F on O's site next to La on Al's site in α-Al2O3 (R-3c) (charge 0, spin 1/2, about C1 symmetry, nucleus: O with 4 Al at 1.87 to 2.01 Å, 2.01 Å from the atom with the most spin) was studied in r2SCAN on HSE06 geometries (remark: this charge is never the stable one), where its quadrupolar coupling constant χ of oxygen-17 equals 2.22 MHz and its integrated spin magnetization in the atom's Voronoi volume equals 0.032 electrons.
Within r2SCAN on HSE06 geometries, a pair made of Ti at the Hf position and F at the O position in HfZrO4 (#7) (polar orthorhombic phase, Hf and Zr in alternate (001) planes, charge 0, spin 1/2, on the O site with 2 Hf and 1 Zr at a mean 2.11 Å, about C1 symmetry, nucleus: O with 1 Hf at 2.02 Å, 1 Zr at 2.11 Å and 1 Ti at 2.12 Å, 2.12 Å from the atom with the most spin) is found to have a quadrupolar coupling constant χ of oxygen-17 of 1.62 MHz and an integrated spin magnetization in the atom's Voronoi volume of 0.017 electrons.
A pair made of the Li interstitial and C at the O position in monoclinic HfO2 (charge 0, spin 1/2, on the O site with 4 Hf at a mean 2.20 Å, about C1 symmetry, nucleus: O with 3 Hf at 2.07 to 2.17 Å and 1 Li at 2.08 Å, 2.79 Å from the atom with the most spin) was studied in r2SCAN on HSE06 geometries, where its quadrupolar coupling constant χ of oxygen-17 equals 1.10 MHz and its integrated spin magnetization in the atom's Voronoi volume equals 0.021 electrons.
A pair made of Ti at the Zr position and Si at the Zr position in monoclinic ZrO2 (charge -1, spin 1/2, about C1 symmetry, nucleus: O with 1 Ti at 2.01 Å and 2 Zr at 2.08 to 2.12 Å, 2.01 Å from the atom with the most spin) was studied in r2SCAN on HSE06 geometries, where its quadrupolar coupling constant χ of oxygen-17 equals -1.08 MHz and its integrated spin magnetization in the atom's Voronoi volume equals 0.009 electrons.
Within r2SCAN on HSE06 geometries, a pair made of N at the O position and N at the O position in bixbyite In2O3 (charge +2, spin 1, about C2 symmetry, nucleus: O with 4 In at 2.13 to 2.25 Å, 3.5 Å from the atom with the most spin, mean of 2 alike) is found to have a quadrupolar coupling constant χ of oxygen-17 of 1.70 MHz and an integrated spin magnetization in the atom's Voronoi volume of 0.012 electrons.
Within DD-PBE0 on HSE06 geometries, Ta on Ti's site in rutile TiO2 (P42/mnm) (charge 0, spin 1/2, about C2v symmetry, nucleus: O with 3 Ti at 1.86 to 2.03 Å, 2.03 Å from the atom with the most spin, mean of 2 alike, the higher in isotropic coupling's size of 2 such) (remark: the defect's images may have set the spin's place; the sign means little, as η is near 1) is found to have a quadrupolar coupling constant χ of oxygen-17 of 1.14 MHz.
Ta at the Ga position in β-Ga2O3 (charge +1, spin 1/2, on the Ga site with 6 O at a mean 2.00 Å, about Cs symmetry, nucleus: O with 2 Ga at 1.85 to 1.97 Å and 1 Ta at 2.01 Å, 2.01 Å from the atom with the most spin, mean of 2 alike) was studied in DD-PBE0 on HSE06 geometries (remark: sensitive to the k-mesh; the sign means little, as η is near 1), where its quadrupolar coupling constant χ of oxygen-17 equals -3.16 MHz.
A pair made of P at the Si position and N at the O position in zircon-type ZrSiO4 (charge -1, spin 1/2, about C1 symmetry, nucleus: O with 1 Si at 1.61 Å and 2 Zr at 2.19 to 2.20 Å, 2.2 Å from the atom with the most spin) was studied in DD-PBE0 on HSE06 geometries (remark: this charge is never the stable one; the sign means little, as η is near 1), where its quadrupolar coupling constant χ of oxygen-17 equals -2.74 MHz.
A pair made of the H interstitial and a Si-on-Hf antisite defect in HfSiO4 (#141) (charge +2, spin 1/2, about C1 symmetry, nucleus: O with 1 Si at 1.58 Å, 1 H at 1.81 Å and 1 Hf at 2.10 Å, 2.55 Å from the atom with the most spin) was studied in r2SCAN on HSE06 geometries, where its quadrupolar coupling constant χ of oxygen-17 equals -2.54 MHz and its integrated spin magnetization in the atom's Voronoi volume equals 0.092 electrons.
Within r2SCAN on HSE06 geometries, a pair made of Sn at the Si position and S at the O position in alpha-quartz SiO2 (charge -1, spin 1/2, about C1 symmetry, nucleus: O with 2 Si at 1.61 Å, 3.33 Å from the atom with the most spin) is found to have a quadrupolar coupling constant χ of oxygen-17 of -5.21 MHz and an integrated spin magnetization in the atom's Voronoi volume of 0.035 electrons.
Within r2SCAN on HSE06 geometries, a pair made of N at the O position and N at the O position in A-type La2O3 (charge +2, spin 1, on the O site with 6 La at a mean 2.73 Å and the O site with 4 La at a mean 2.39 Å, about Cs symmetry, nucleus: O with 6 La at 2.61 to 2.88 Å, 4.11 Å from the atom with the most spin, mean of 2 alike) is found to have a quadrupolar coupling constant χ of oxygen-17 of 0.54 MHz and an integrated spin magnetization in the atom's Voronoi volume of 0.009 electrons.